DFT results

Q: What does r2SCAN+rVV10 with HSE06 band edges give for S on Se's site in Cd3SeS2 [Fdd2] (in the growth that favours it most)?
A: The energy of defect formation with the Fermi level at the gap centre is -0.02 eV.

Task: estimate the r2SCAN with HSE06 band edges result for Sn on K's site in K4SnO4 [P-1] (site 2i at 0.22 0.46 0.12, in the growth that favours it most) (remark: further charges may be stable).
Answer: energy of defect formation with the Fermi level at the gap centre 0.24 eV

Q: What does r2SCAN with HSE06 band edges give for interstitial N in Y2(CN2)3 [R-3c] (in equilibrium with the phases into which the crystal would decompose) (remark: further charges may be stable)?
A: The energy of defect formation with the Fermi level at the gap centre is 3.45 eV.

Q: What does r2SCAN with HSE06 band edges give for Hg vacancy in HgPbP14 [Pnma] (in the growth that favours it most) (remark: further charges may be stable)?
A: The energy of defect formation with the Fermi level at the gap centre is 0.79 eV.

Q: What does r2SCAN with HSE06 band edges give for nitrogen replacing oxygen in O2 S1 Se1 Sr2 Zn2 [P3m1, No. 156] (1c site (2/3, 1/3, 0.43), most favorable growth conditions for the defect)?
A: The energy of defect formation with the Fermi level at the gap centre is 3.01 eV.

Q: What does r2SCAN with HSE06 band edges give for chlorine replacing sulfur in Ca5 S6 Sr1 [C2/m, No. 12] (8j site at (0.24, 0.33, 0.75), most favorable growth conditions for the defect) (remark: further charges may be stable)?
A: The energy of defect formation with the Fermi level at the gap centre is -1.34 eV.

Q: What does r2SCAN with HSE06 band edges give for Zr vacancy in KCuZrSe3 [Cmcm] (in the growth that favours it most)?
A: The energy of defect formation with the Fermi level at the gap centre is 0.64 eV.

Task: estimate the r2SCAN+rVV10 with HSE06 band edges result for the phosphorus self-interstitial in Al1 K3 P2 [P$\bar{1}$, No. 2] (growth conditions most conducive to defect formation) (remark: further charges may be stable).
Answer: energy of defect formation with the Fermi level at the gap centre 0.38 eV